- GaBP2 (P-6m2): rVV10 lowest zone-center optical phonon frequency (negative if imaginary) -204.6 1/cm
- beta-PtO2 (Pnnm), +2.4% biaxial strain in the (001) plane, other dimensions held: DFT (r2SCAN) lowest zone-center optical phonon frequency (negative if imaginary) 166.6 1/cm